{"compound": "(Li, Zr) co-doped layered hexagonal GaN with 8.33% Li and 16.7% Zr on the cation sites, layers held flat", "system": "stress-free, one quasi-random Ga36Zr8Li4N48 cell", "method": "DFT-LDA", "remark": "not checked against measurements", "unit-cell parameter a [Å]": 3.378, "cell length c [Å]": 4.574}
{"compound": "Ruddlesden-Popper phase Sr5Ti4O13 with 1 Ca substituted for Sr in a cell of 2 formula units", "system": "stress-free, space group P1, the ideal Ruddlesden-Popper cell's axes a ≤ b", "method": "DFT-LDA", "remark": "not checked against measurements", "cell parameter a [Å]": 3.847, "cell parameter along the b axis [Å]": 3.855, "unit-cell dimension c [Å]": 35.232, "V per formula unit [Å^3]": 261.24, "average M–X–M angle between connected octahedra [°]": 171.5, "maximum deviation of the cell angles from 90° [°]": 0.2}
{"compound": "Zn+Hf co-substituted rocksalt Al0.75Sc0.25N (cation-site fractions: 4.17% Zn, 4.17% Hf)", "system": "stress-free, one quasi-random Al32Sc12Hf2Zn2N48 cell", "method": "r2SCAN+rVV10", "remark": "not checked against measurements", "unit-cell parameter a [Å]": 4.208}
{"compound": "(010)-oriented 180° domain boundary in polar orthorhombic Hf0.944La0.028Ta0.028O2, space group Pca2_1", "system": "with the tetragonal pattern kept and the polar layers in register, one random arrangement of 216 sites", "method": "r2SCAN+rVV10", "a-axis lattice parameter (single domain) [Å]": 5.242, "lattice constant b (of a single domain) [Å]": 5.038, "c-axis lattice parameter (single domain) [Å]": 5.057}